When an H atom (neighbours In at 1.86 Å (which has 4 O), In at 1.94 Å (4 O); nearest O at 2.80 and 2.86 Å) at an O vacancy holding one H (charge -1; as H on metal; the missing O was bonded to 4 In; nearest metals In at 2.0 Å, In at 2.4 Å, Zn at 2.6 Å, In at 2.8 Å and In at 2.8 Å) in amorphous In-Ga-Zn oxide (In:Ga:Zn = 10:1:1) is calculated with HSE06 on r²SCAN geometries (remark: such values missed their lab check, which had only other elements; a learned potential made the glass; it may ionize in a larger cell; metals trap two of the electrons, and in HSE06 such forms are almost never as stable as charge +1; includes a lasting rearrangement of the glass), the ²H quadrupolar coupling constant (C_Q) is 0.069 MHz and the quadrupole asymmetry parameter η is 0.13.